{"compound": "ruthenium metal", "space_group": "P6_3/mmc", "system": "pair of substitutional tungsten (replacing ruthenium) and interstitial oxygen atoms, 96-atom host supercell", "method": "RPBE on rescaled r2SCAN geometries", "remark": "not checked against measurements; the interaction reaches far, so further shells and periodic images may matter; only an order of magnitude, with no vibrational entropy", "log10 of the equilibrium pairing constant (the pairs' concentration over the product of the lone atoms', all per host atom, in dilute solution at 100 °C)": 5.3, "log10 of the equilibrium pairing constant (the pairs' concentration over the product of the lone atoms', all per host atom, in dilute solution at 400 °C)": 3.2}